Computed values

Q: What does PBE0-D3(BJ)//ωB97X-D3(BJ) give for the SiHFBr⁺ + F + 2e⁻ channel in electron ionization of gaseous SiHF2Br (remark: not checked against measurements)?
A: The thermochemical threshold Eth(0 K) is 14.51 eV.

Q: What does PBE0-D3(BJ)//ωB97X-D3(BJ) give for the gas-phase dissociative electron attachment e⁻ + Ba(OH) → Ba + OH⁻ (remark: not checked against measurements)?
A: The thermochemical threshold Eth(0 K) is 2.96 eV.

Task: estimate the r2SCAN-D4//ωB97X-D3(BJ) result for the gas-phase dissociative electron attachment e⁻ + SiHMe → SiMe + H⁻ (remark: not checked against measurements).
Answer: thermochemical threshold Eth(0 K) 2.40 eV

Task: estimate the ωB97M-V//ωB97X-D3(BJ) result for the gas-phase dissociative electron attachment e⁻ + TiCpMe → TiMe⁻ + Cp (remark: not checked against measurements).
Answer: thermochemical threshold Eth(0 K) 3.58 eV

Task: estimate the PBE0-D3(BJ)//ωB97X-D3(BJ) result for dissociative electron attachment to gas-phase ReO(OH) forming OH⁻ and ReO (remark: not checked against measurements; a ground state's spin is unsure; lacks the spin-orbit correction).
Answer: thermochemical threshold Eth(0 K) 3.45 eV

Q: What does B2GP-PLYP-D3(BJ)//ωB97X-D3(BJ) give for the gas-phase ion-pair formation e⁻ + HfCp(NMe2)3 → HfCp(NMe2)2⁺ + NMe2⁻ + e⁻ (remark: not checked against measurements)?
A: The thermochemical threshold Eth(0 K) is 8.69 eV.

Q: What does ωB97M-V//ωB97X-D3(BJ) give for the gas-phase dissociative ionization e⁻ + AlMe2(NSi2H6) → AlMe2⁺ + NSi2H6 + 2 e⁻ (remark: not checked against measurements)?
A: The thermochemical threshold Eth(0 K) is 11.03 eV.

Q: What does ωB97M-V//ωB97X-D3(BJ) give for the gas-phase dissociative ionization e⁻ + PCl2(NHtBu) → PCl2⁺ + NHtBu + 2 e⁻ (remark: not checked against measurements)?
A: The thermochemical threshold Eth(0 K) is 11.85 eV.